First-principles data

formula  system  functional  remark  result
Ge(111), with one H on each top Ge atom  etch step (*Ge)3GeI + I2(g) → (*Ge)2GeI2 + *GeI (I2 breaking the Ge-Ge back bond), 1.25 nm² cell  r2SCAN+rVV10  this method missed its lab check on barriers; a ligand bridges two atoms, which the equation doesn't show; a lower path may exist; other bonds change too  reverse activation energy 0.18 eV
α-cristobalite SiO$_2$(101) with a single-silanol surface concentration of 4.9 × 10¹⁴ cm⁻²  reaction O-SiHCl2* + OH → O-SiCl2* + H2O (hydrogen abstraction by a radical; following O-H* + SiHCl3 → O-SiHCl2* + HCl; the grafted Si is bonded to one O of the surface), 1.63 nm² surface cell  HSE06-D3(BJ)//r2SCAN+rVV10 with a CCSD(T) cluster correction  not checked against measurements; a higher saddle may lie on the way; depends by tenths of an eV on whether the radical is hydrogen-bonded; depends on whether the radical takes a hydrogen bond; the saddle covers only a later part of the step; the saddle covers only part of the step  reverse activation energy relative to the adsorbed products 1.24 eV
Si(100)-(2×1), with one Cl on each dimer atom  etch step (*O)2(*SiCl)SiCl + Cl(g) → (*O)(*SiCl)SiCl2 + *O• (Cl• breaking the Si-O back bond, from the Si side; O inserted in two of its back bonds), 1.18 nm² cell  r2SCAN+rVV10  this method missed its lab check on barriers; a lower path may exist; any barrier to the etchant's arrival is left out; its electronic state is in doubt; other bonds change too; semilocal DFT tends to lower or remove radicals' barriers; the saddle covers only a later part of the step; the saddle covers only part of the step  reverse activation energy 1.25 eV